Computed values

HfMoWTiO8 [Pmmm, orthorhombic], (100) biaxial strain, ε = +2% / PBE / largest Mo–ligand distance in the first coordination shell: 2.106 Å / (100) out-of-plane strain: -1.899 %
WMo2Si6 [C222, orthorhombic], (001) biaxial strain, ε = -4.5% / PBE / largest Mo–ligand distance in the first coordination shell: 2.614 Å / (001) out-of-plane strain: 3.095 %
ordered W0.5Mo0.5 [Ama2, orthorhombic], (010) biaxial strain, ε = +1.2% / PBEsol / largest Mo–ligand distance in the first coordination shell: 3.113 Å / (010) out-of-plane strain: -1.117 %
ordered W0.5Mo0.5Te2 [Pmma, orthorhombic], +0.5% strain applied along the [001] axis / rVV10 / largest Mo–ligand distance in the first coordination shell: 2.772 Å / mean lateral strain ε_lat: -0.113 %